Simulation summary

At the HSE06-D3(BJ)//r²SCAN+rVV10 level, the reaction aniline → NHPh* + H* (by N-H scission, opening one of the surface's Si-O bonds) on amorphous SiO$_{2}$ bearing 4.1 fluorine atoms per square nanometer (supercell area of 1.45 nm²) (remark: r2SCAN+rVV10 missed its lab check on barriers; one patch of a glass that a learned potential made; the slab has a lower form) shows an activation barrier from the adsorbed state of 1.38 eV and an apparent barrier (transition state vs. separated reactants) of 0.60 eV.